Task: estimate the LAK on r2SCAN geometries result for an O atom (bonded to 1 In and 2 Zn; to 2 In and 2 Zn without the defect; 3.11 Å from the defect) at an O vacancy holding two H (charge +2; as one H on metal and a hydroxyl; the missing O was bonded to 1 In and 3 Zn; nearest metals Zn at 1.7 Å, Zn at 2.2 Å, Zn at 2.2 Å, In at 2.5 Å and Zn at 3.0 Å) in In-Ga-Zn oxide (amorphous, 2:1:3 metal atomic ratio) (remark: such values missed their lab check; a learned potential made the glass).
Answer: oxygen-17 quadrupolar coupling C_Q -3.46 MHz

Q: What does DFT (r2SCAN) give for one F atom replacing one O atom in amorphous Ga-Zn oxide (Ga:Zn atomic ratio 1:2) (O site originally coordinated by Ga (1.89 Å) and three Zn (1.96, 2.01, 2.02 Å), E_F at the CBM, referenced to ½F2 and ½O2) (remark: a learned potential made the glass; not checked against measurements; one site in one model)?
A: The E_form, charge state +1 is -1.00 eV.

Q: What does B3LYP-D4/C-PCM with no outer waters give for the neutral complex [Ti(C6H4NO2)(OH)3(H2O)] in water (distorted octahedral, singlet, ligand bound by 1 carboxyl O and 1 ring N; ligand, in any protonation state: picolinate)?
A: The O–H bond length for the most positively charged H is 0.971 Å, the zero-point energy is 409.6 kJ mol⁻¹ and the co-ordination number of the titanium centre is 6.

Q: What does rev-vdW-DF2//r2SCAN+rVV10 give for the reaction MoO2Cl2 → MoOCl2* + O* at a full inhibitor layer of ethanol (bound by EtOH → C2H5O* + ½ H2; 5.7 per nm²), less one molecule per cell, on bare ruthenium(0001) (simulation cell cross-section 1.57 nm²) (remark: not checked against measurements; its electronic state is in doubt; the inhibitors move aside, over an unknown barrier; the top may be a constrained point on the way into the layer)?
A: The apparent barrier (transition state vs. separated reactants) is -0.58 eV and the shift of the transition-state energy by the inhibitor, inhibited less uninhibited surface, each at its best site is 1.94 eV.

Task: estimate the DD-PBE0 on HSE06 geometries result for Si-site Cu (CuSi) in disilicon dinitride oxide (Si2N2O) [Cmc21] (charge +1, spin 2, about C1 symmetry, nucleus: O with 1 Si at 1.61 Å and 1 Cu at 1.78 Å, 1.78 Å from the atom with the most spin) (remark: the sign means little, as η is near 1).
Answer: e²qQ/h for ¹⁷O -3.10 MHz

Task: estimate the r2SCAN+rVV10 result for an unsupported 7-cation-layer (001) slab cleaved from ferroelectric o-HfO2 (Pca21) (bulk polarization along c, pristine surfaces, named by the polarization of the unrelaxed slab) (remark: not checked against measurements; the film left that phase as it relaxed, and what it became depends on the search).
Answer: mean Bader charge of the cations in cation layer 1 from the face the polarization points toward 2.59 e, mean Bader charge of the cations in cation layer 2 from the face the polarization points toward 2.65 e, mean Bader charge of the cations in cation layer 3 from the face the polarization points toward 2.65 e, mean Bader charge of the cations in cation layer 4 from the face the polarization points toward 2.65 e, mean Bader charge of the cations in cation layer 5 from the face the polarization points toward 2.65 e and mean Bader charge of the cations in cation layer 6 from the face the polarization points toward 2.63 e

Task: estimate the r2SCAN with semicore states result for an O atom (bonded to 2 In and 1 Ga at 1.83 to 2.30 Å) in amorphous InGaZnO4 (cooled at 270 K/ps) (defect-free, quenched sample 3) (remark: such values missed their lab check; a learned potential made the glass).
Answer: oxygen-17 quadrupolar coupling C_Q 5.22 MHz

Task: estimate the PBE0-D3(BJ)//ωB97X-D3(BJ) result for the gas-phase dissociation GaCl(NEt2) → Ga(NEt2) + Cl (remark: not checked against measurements).
Answer: dissociation energy at 0 K 2.55 eV

Q: What does DFT (r2SCAN) give for an O atom (bonded to 4 Ga; 2.56 Å from the defect) at an O vacancy (charge +2; the missing O was bonded to 1 In and 2 Ga; nearest metals Ga at 2.1 Å, Ga at 2.3 Å, Ga at 2.5 Å, In at 2.9 Å and Ga at 2.9 Å) in In-Ga-Zn oxide (amorphous, 1:4:1 metal atomic ratio) (remark: not checked against measurements; a learned potential made the glass; without the cell's charged background, about 0.2 eV higher per unit of positive charge; with the core hole its sign may differ)?
A: The initial-state contribution to the O 1s binding energy shift from the average over O atoms in the defect-free film is 0.61 eV and the initial-state O 1s core-level shift (CLS) from the same atom's binding energy in the pristine structure is 0.49 eV.

Task: estimate the r2SCAN + SOC result for NiPd2Te2 [Ibam] (r2SCAN structure, axes c < a < b).
Answer: ⟨v_F⟩ 4.32 ×10⁵ m/s

Q: What does r2SCAN+rVV10 give for hydroxylated α-cristobalite SiO2(101) with 4.9 single silanols per nm², after adsorption of 2.5 HF per nm² (1.63 nm^2 surface supercell)?
A: The energy of the slab's highest occupied electronic state, with the vacuum level at zero is -8.39 eV and the vacuum-aligned CBM energy of the slab is -1.87 eV.

Q: What does DFT (PBEsol) give for wurtzite AlN with B on 8.33% of the cation sites ((0001) film at +1% biaxial strain, one quasi-random Al44B4N48 cell, uniform polarization reversal through the layered hexagonal structure)?
A: The switched charge density along c divided by two (P_s) is 132.8 μC cm⁻².

Q: What does ωB97X-D3(BJ) give for the gas-phase protolysis WH2Cp2 + HI → WHCp2I + H2?
A: The entropy of reaction at 298 K and 1 bar is -26.1 J/(mol K) and the ZPE correction to ΔH_rxn is -4.0 kJ mol⁻¹.

Task: estimate the r2SCAN+rVV10 result for MeSH adsorbed on bare Si(100), with buckled dimers (p(2×2)) (coverage 0.85 per nm², reacted: split into CH3S (on Si) and H (on Si), 1 S-H bond opened) (remark: this method missed its lab check; other products may be lower).
Answer: E_ads for reactive adsorption from the gas phase (negative if exothermic) -2.79 eV

Task: estimate the rev-vdW-DF2 result for an ordered monolayer of the phosphonic acid C7H9O3P (R-PO(OH)2 → RPO3H* + H*, R = benzyl, H* on a surface anion) on bare wurtzite ZnO(10-10) (surface density 2.39 molecules per nm², 2 in each cell) (remark: this kind of calculation missed its lab check; such tilts were far too large; protons moved, so the layer isn't quite the equation's product).
Answer: average angle between the molecular tails and the surface normal 82.5 deg

Task: estimate the RPBE on rescaled r2SCAN geometries result for F trapped at a vacancy in Ta [Im-3m] (F next to 5 Ta, including the vacancy's formation, F taken from HF with release of H2) (remark: not checked against measurements).
Answer: E_sol (no ZPE) 2.62 eV and energy of dissolution (r2SCAN ZPVE included) 2.56 eV

Task: estimate the ωB97M-V//ωB97X-D3(BJ) result for the ionizing electron–Al(NCO) collision yielding NCO⁺ + Al + 2e in the gas phase (remark: not checked against measurements).
Answer: thermochemical onset at 0 K 17.01 eV

Q: What does r2SCAN+rVV10//rev-vdW-DF2 give for the reaction SiCl3CH3* → CH3* + SiCl3* on Ni/Si-terminated NiSi(111) (remark: not checked against measurements)?
A: The ΔE_rxn (species adsorbed separately) is -1.34 eV.

Q: What does transition-state theory on optB88-vdW//r2SCAN+rVV10 give for iodoethane adsorbed on bare molybdenum(110) (10 Pa gas pressure, 1.12 nm² cell) (remark: not checked against measurements)?
A: The log₁₀ of the equilibrium fractional surface coverage of the undissociated molecule at 250 °C, reactions excluded is -0.1.

Task: estimate the RPBE result for a single Co adatom on Co(0001) under 3% biaxial tensile strain (remark: the same calculation in r2SCAN+rVV10 missed its lab check on metal adatoms).
Answer: E_ad, free-atom reference (negative for exothermic adsorption) -3.436 eV

Q: What does DD-r2SCAN give for Y on Si's site in zinc-blende SiGe [F-43m] (an ordered alloy, net spin 0 μB at charge +1 and 1 μB at charge 0) (remark: a lower electronic state was found; one vibration describes it poorly; such values missed their lab check)?
A: The S_HR in charge state +1, from the geometry of charge state 0 is 35, the effective phonon energy at charge +1, +1/0 configuration coordinate is 9 meV, the S_HR in charge state 0, from the geometry of charge state +1 is 24, the effective phonon energy at charge 0, +1/0 configuration coordinate is 6 meV and the PL FWHM (0 K, electron capture, initial charge +1) is 0.04 eV.

Q: What does PW6B95-D3(BJ)//ωB97X-D3(BJ) give for the gas-phase protolysis NbBr5 + N2H4 → Nb(NH2NH)Br4 + HBr (remark: the same calculation in ωB97M-V missed its lab check on transition metals' reaction enthalpies)?
A: The ΔH_r(T = 298 K) is -37.2 kJ mol⁻¹.

Q: What does transition-state theory on rev-vdW-DF2//r2SCAN+rVV10 give for the reaction HfCp(NMe2)3 → Hf(C5H5)(NMe2)2* + NMe2* (HfCp(NMe2)3 = (cyclopentadienyl)tris(dimethylamido)hafnium) on bare C54-TiSi2(001) (1.57 nm² cell, gas at 10 Pa) (remark: this method missed its lab check on sticking probabilities; a higher saddle may lie on the way; other bonds change too; the adsorbed molecule has a nearly broken bond; the product can fall back, so it assumes a further step that takes 1 s; the slab has a lower form)?
A: The log10 of the net rate per site in s⁻¹ at 150 °C, ignoring competing reactions is 2.9, the log10 of the net rate per site in s⁻¹ at 250 °C, ignoring competing reactions is 2.2, the log10 of the net rate per site in s⁻¹ at 350 °C, ignoring competing reactions is 0.6 and the log10 of the net rate per site in s⁻¹ at 450 °C, ignoring competing reactions is -2.0.

Q: What does r2SCAN ΔSCF on r2SCAN+rVV10 geometries give for a surface In atom (bonded to 5 O, and to O of the adsorbate; 1.3 Å below the adsorbate-free surface's top heavy atom; one of 2 alike) beside the adsorbed product of the step MoO2Cl2 → MoO2Cl* + Cl* on (111)-oriented bixbyite In2O3 with a bare surface (adsorbate coverage of 0.56 per nm²) (remark: its lab check passed, but had no case like this; the product may have lower forms)?
A: The In 3d5/2 BE shift from the substrate signal is 0.08 eV, the initial-state term of ΔE_B(In 3d5/2) relative to the substrate line is -0.01 eV and the final-state contribution to the In 3d5/2 core-level shift relative to the substrate peak is 0.09 eV.